Simulation summary

Q: What does DFT (r2SCAN) give for orthorhombic Mg<sub>2</sub>Sr<sub>3</sub>BaS<sub>4</sub>Br<sub>4</sub> [Amm2] (remark: doubtful)?
A: The electron effective mass is 0.42 electron masses.

Task: estimate the DSH result for neutral lithium on the calcium site (Li<sub>Ca</sub>) (8-fold site) in monoclinic Ca<sub>3</sub>Li<sub>4</sub>Si<sub>2</sub>N<sub>6</sub> [C2/m] (30-atom host supercell).
Answer: calculated widest gap near the Fermi level 3.693 eV, calculated gap between filled and empty levels 0.000 eV, net spin moment of the cell 1 μB and largest spin moment on one atom 0.097 μB

Task: estimate the DFT (PBEsol) result for the neutral potassium vacancy (V<sub>K</sub>) (site 1 of 2) in rhombohedral K<sub>2</sub>RbSbBr<sub>6</sub> [R3] (40-atom supercell, referenced to the pure elements).
Answer: formation energy 4.06 eV

Task: estimate the DFT (PBEsol) result for a neutral Ce vacancy in Ba2CePtO6 [Fm-3m] (40-atom cell).
Answer: mean outward shift of the defect site's first shell of neighbours 0.062 Å and largest shift of a host atom 0.222 Å

Task: estimate the TASK result for vanadium substituting for tin in dolomite-type BaB<sub>2</sub>SnO<sub>6</sub> (on 1 of 4 sublattice sites).
Answer: net spin moment of the cell 0.995 μB and largest spin moment on one atom 1.097 μB

Q: What does DFT (r2SCAN) give for neutral palladium on the chromium site (Pd<sub>Cr</sub>) in tetragonal SnPd<sub>6</sub>Cr [P4/mmm] (32-atom host supercell)?
A: The mean outward shift of the defect site's first shell of neighbours is 0.023 Å and the largest shift of a host atom is 0.034 Å.

Q: What does DFT (r2SCAN) give for the (001) surface of Bi2O2Se [C2/c] (11.5 Å film)?
A: The electron affinity is 4.21 eV.

Q: What does HSE12 give for trigonal PbNi<sub>9</sub>Ge<sub>2</sub> [P-3m1]?
A: The calculated band gap is 0.00 eV.

Q: What does TASK give for tetragonal ZnPrSbO [P4/nmm]?
A: The largest spin moment on one atom is 1.895 μB.

Task: estimate the MACE-MPA-0+D3(BJ) (machine-learned potential) result for triclinic CuLu<sub>3</sub>O<sub>6</sub> [P-1].
Answer: formation energy -3.10 eV per atom

Q: What does DFT (r2SCAN) give for neutral aluminum on the silver site (Al<sub>Ag</sub>) (next to 9 Ag and 3 Al) in monoclinic AlAg<sub>3</sub> [C2/c] (32-atom host supercell)?
A: The mean outward shift of the defect site's first shell of neighbours is -0.024 Å and the largest shift of a host atom is 0.102 Å.

Task: estimate the hybrid DFT (HSE06) result for neutral tellurium on the lead site (Te<sub>Pb</sub>) (next to 5 Se and 1 Te) in triclinic CdPb<sub>5</sub>Se<sub>3</sub>Te<sub>3</sub> [P1] (24-atom supercell, referenced to the pure elements) (remark: doubtful: it includes the strain energy of another functional's geometry).
Answer: formation energy 1.79 eV

Task: estimate the hybrid DFT (HSE06) result for lanthanum substituting for scandium (La<sub>Sc</sub>) in tetragonal ZnScMg<sub>2</sub> [I4/mmm] (on 1 of 10 sublattice sites).
Answer: density of states within about 0.4 eV of the Fermi level 0.416 states/eV per atom

Task: estimate the hybrid DFT (HSE06) result for neutral niobium on the zirconium site (Nb<sub>Zr</sub>) in rhombohedral NbTi<sub>3</sub>ZrN<sub>5</sub> [R3m] (40-atom host supercell) (remark: doubtful: the cells may differ in a second way, such as a distortion that only some of them made, so their differences needn't come from the stated change).
Answer: density of states within about 0.4 eV of the Fermi level 0.318 states/eV per atom

Task: estimate the rMS-RPBEl result for a neutral Zr vacancy in Sc2PbZrO6 [R3] (70-atom cell) (remark: doubtful).
Answer: calculated widest gap near the Fermi level 1.969 eV

Task: estimate the hybrid DFT (HSE06) result for platinum substituting for tin (Pt<sub>Sn</sub>) in rhombohedral SnNiF<sub>6</sub> [R-3] (on 1 of 4 sublattice sites).
Answer: calculated widest gap near the Fermi level 4.375 eV, calculated gap between filled and empty levels 4.375 eV, net spin moment of the cell 8 μB and largest spin moment on one atom 1.816 μB